Simulation summary

Calculations on the interface between GdSi2 and Si(001), with interfacial Pt with r2SCAN with HSE06 band edges (remark: this method failed its lab check; 4f levels left out) yield a Schottky barrier to the conduction band of 0.38 eV and a Schottky barrier to the valence band of 0.74 eV. Calculations on the interface between ZrNi and O-terminated diamond(001) with r2SCAN with HSE06 band edges (remark: this method failed its lab check) yield a Schottky barrier to the conduction band of 3.29 eV and a Schottky barrier to the valence band of 2.01 eV. Calculations on P-31m Ta2N(10-10) on C2/c LuNbO4(010) with r2SCAN+rVV10 with HSE06 band edges (remark: this method failed a lab check: a barrier's change between two metals on one substrate) yield a Schottky barrier to the conduction band of 0.47 eV and a Schottky barrier to the valence band of 4.73 eV. Calculations on Cu3Sn(100) on a CuGaTe2(110) substrate with r2SCAN+rVV10 with HSE06 band edges (remark: this method failed a lab check: a barrier's change between two metals on one substrate) yield a Schottky barrier to the conduction band of 0.66 eV and a Schottky barrier to the valence band of 0.54 eV. With r2SCAN+rVV10 with HSE06 band edges, we obtain for Cu(100) on a SrWO4(001) substrate (remark: this method failed a lab check: a barrier's change between two metals on one substrate) a Schottky barrier to the conduction band of 1.16 eV and a Schottky barrier to the valence band of 4.78 eV. Calculations on the interface between CaGe and GaN(10-10) with r2SCAN with HSE06 band edges (remark: this method failed its lab check) yield a Schottky barrier to the conduction band of 0.63 eV and a Schottky barrier to the valence band of 2.53 eV. With r2SCAN+rVV10 with HSE06 band edges, we obtain for CoAl(110) on AlF3(11−20) (rhombohedral trifluoride structure) a Schottky barrier to the conduction band of 2.79 eV. With r2SCAN+rVV10 with HSE06 band edges, we obtain for monoclinic MoTe2(001) on a CsH(110) substrate (remark: this method failed a lab check: a barrier's change between two metals on one substrate) a Schottky barrier to the conduction band of 2.76 eV and a Schottky barrier to the valence band of 0.46 eV. With r2SCAN with HSE06 band edges, we obtain for the interface between TiH2 and diamond(001) (remark: this method failed its lab check) a Schottky barrier to the conduction band of 3.61 eV and a Schottky barrier to the valence band of 1.68 eV. With r2SCAN+rVV10 with HSE06 band edges, we obtain for Os(0001) in contact with rutile-structured MgF2(101) a Schottky barrier to the conduction band of 3.55 eV. With r2SCAN+rVV10 with HSE06 band edges, we obtain for Fm-3m Al(100) on Pnma TaVO5(100) (remark: this method failed a lab check: a barrier's change between two metals on one substrate) a Schottky barrier to the conduction band of 0.02 eV and a Schottky barrier to the valence band of 3.48 eV. Calculations on SrTl(100) on a Cu2MgSiSe4(010) substrate with r2SCAN+rVV10 with HSE06 band edges (remark: this method failed a lab check: a barrier's change between two metals on one substrate) yield a Schottky barrier to the conduction band of 0.56 eV and a Schottky barrier to the valence band of 1.55 eV.